Simulation summary

## a-Se56Sb27Ge17
r²SCAN+rVV10 results
remark: a learned potential made the glass
electronic dielectric constant: 10.5
static dielectric constant: 22.8

## amorphous La60Zr40 oxynitride with 10% N
r²SCAN+rVV10 results
remark: a learned potential made the glass
electronic dielectric constant: 4.68
static dielectric constant: 26.7

## a-Si0.77B0.23O0.79N0.73
r²SCAN+rVV10 results
remark: a learned potential made the glass
electronic dielectric constant: 2.95
static dielectric constant: 5.49

## a-Ga2O3-SnO2-ZnO-ZrO2 (molar ratio 19:35.7:25:20.2)
r²SCAN+rVV10 results
remark: a learned potential made the glass
electronic dielectric constant: 4.07
static dielectric constant: 14.0

## a-Si0.55B0.45O0.63N0.77
r²SCAN+rVV10 results
remark: a learned potential made the glass
electronic dielectric constant: 2.97
static dielectric constant: 5.31

## a-HfO2-Al2O3-TiO2 (molar ratio 71.1:20.5:8.4)
r²SCAN+rVV10 results
remark: a learned potential made the glass
electronic dielectric constant: 4.00
static dielectric constant: 16.3

## a-Al0.76Si0.24O0.68N0.63
r²SCAN+rVV10 results
remark: a learned potential made the glass
electronic dielectric constant: 3.46
static dielectric constant: 9.06

## a-Nb2O5-TiO2-Ga2O3 (molar ratio 45.7:42.5:11.8)
r²SCAN+rVV10 results
remark: a learned potential made the glass
electronic dielectric constant: 4.61
static dielectric constant: 25.6

## amorphous Hf51Al49 oxide
r²SCAN+rVV10 results
remark: a learned potential made the glass
electronic dielectric constant: 3.76
static dielectric constant: 14.9

## a-Al2O3-SiO2 (molar ratio 63.9:36.1)
r²SCAN+rVV10 results
remark: a learned potential made the glass
electronic dielectric constant: 2.71
static dielectric constant: 8.48

## a-Si0.6Al0.25B0.15O0.86N0.62
r²SCAN+rVV10 results
remark: a learned potential made the glass
electronic dielectric constant: 3.08
static dielectric constant: 6.64

## a-Se66Ge23Sb11
r²SCAN+rVV10 results
remark: a learned potential made the glass
electronic dielectric constant: 6.99
static dielectric constant: 11.6

## amorphous In54Zn46 oxide
r²SCAN+rVV10 results
remark: a learned potential made the glass
electronic dielectric constant: 4.57
static dielectric constant: 14.9

## a-Te48Ge28Se24
r²SCAN+rVV10 results
remark: a learned potential made the glass
electronic dielectric constant: 12.1
static dielectric constant: 21.7

## a-Si30Te70
r²SCAN+rVV10 results
remark: a learned potential made the glass
electronic dielectric constant: 8.62
static dielectric constant: 11.5

## a-H48Si52 (density 2.115 g/cm³)
r²SCAN+rVV10 results
remark: a learned potential made the glass
electronic dielectric constant: 10.6
static dielectric constant: 13.1